Task: estimate the rev-vdW-DF2 result for the reaction Ir(CH2CHCH2)3* + O* → Ir(CH2CHCH2)2* + CH2CH(CH2)O* on the Ir(100) surface (remark: this method puts whole depositions too far uphill).
Answer: reaction energy relative to isolated adsorbed species, without coadsorbate interactions -3.92 eV

Task: estimate the optB88-vdW//rev-vdW-DF2 result for the decomposition of surface-bound CH2OH to surface-bound CH2 and OH on aluminum-terminated NiAl(100) (remark: not checked against measurements).
Answer: reaction energy relative to isolated adsorbed species, without coadsorbate interactions -1.94 eV